Computed values

Within PBEsol, trigonal PtNiCu₃ (P3m1) is found to have an energy of formation of 0.18 eV per atom.